Within GGA-PBEsol, a substitutional Zr impurity at the La site in LaAu (Cmcm) (1 in 12) is found to have an average DOS within approximately ±0.4 eV of the Fermi level of 0.847 states/eV per atom. The (11-20) surface of Li2BiNbO6 (R-3) (10.5 Å film) was studied in HSE06@PBE, where its calculated E_g equals 2.24 eV.